DFT results

formula, case, method, remark, static dielectric constant perpendicular to c at fixed strain, "c-axis static dielectric constant, strain-clamped"
wurtzite Ga0.75Sc0.25N with O on 12.5% of the anion sites and compensating vacancies on 4.17% of the cation sites, "stress-free, one quasi-random Ga34Sc12N42O6 cell", DFT-r2SCAN, not checked against measurements, 9.98, 12.29
wurtzite GaN with Be on 4.17% of the cation sites and O on 4.17% of the anion sites, "stress-free, one quasi-random Ga46Be2N46O2 cell", DFT (LDA), not checked against measurements, 10.09, 10.80